Calculated properties

## (010)-oriented Ti2Ta4Nb surface (P-1), 12.2 Å film
r2SCAN results
work function φ: 4.0 eV

## (11-20)-oriented LaAg2Zn surface (R-3m), 4.6 Å film
HSE12+SOC results
work function φ: 3.5 eV

## (101)-oriented Ti3MoCo2 surface (P4/mmm), 11.4 Å film
PBEsol results
work function φ: 4.2 eV

## ZrIrSi, (100)-oriented slab, about 13 Å thick, with Sn for the outermost Si
r2SCAN results
work function φ: 4.4 eV